Within ωB97M-V/SMD//B3LYP-D4 with no outer waters, aqueous [NbOF3(H2O)2] (distorted octahedral, singlet) is found to have a minimum Nb–F Wiberg bond order of 0.67, a Nb–F Wiberg bond index (highest value) of 0.71, a Nb–oxo Wiberg bond index of 1.86, a WBI_min(Nb–OH2) of 0.18 and a highest WBI among the Nb–H2O bonds of 0.30.
Within ωB97M-V/SMD//B3LYP-D4 with no outer waters, the NbOF5²⁻ ion in water solution (six-coordinate octahedral, total spin 0) is found to have a minimum Nb–F Wiberg bond order of 0.39, a Nb–F Wiberg bond index (highest value) of 0.59 and a Nb–oxo Wiberg bond index of 1.67.